Calculated properties

Within DLPNO-CCSD(T)/CBS//B3LYP-D4 plus ωB97M-V/SMD solvation, the reaction S(O)$_2$(OH)(OOH) + SiH(GeH$_3$)$_3$ → H$_2$SO$_4$ + Si(OH)(GeH$_3$)$_3$ in aqueous solution (undissociated molecules at 1 mol/L in pure water, no explicit solvent) (remark: checked against only a few measurements) is found to have a G(products) − G(reactants) at 25 °C of -427.7 kJ mol⁻¹. Within RPBE//rev-vdW-DF2, SiI$_3$CH$_3$* dissociation into CH$_3$* + SiI$_3$* on ScSi(010) with a mixed Sc/Si termination (c < a < b) (remark: it probably has a faster way to split; only an estimate, as no saddle converged; a reactant or product has no intact minimum) is found to have a saddle-point energy with respect to the gaseous reactant of -0.31 eV.